Simulation summary

iridium monosilicide (P21/c, No. 14), (100)-oriented surface, 12.6 Å film; r²SCAN+rVV10 (remark: doubtful: it includes the strain energy of another functional's geometry); E_surf: 2.05 J/m2
NbTaSrBaO6 (F-43m, No. 216); HSE06; DOS within ~0.4 eV of EF: 0.226 states/eV per atom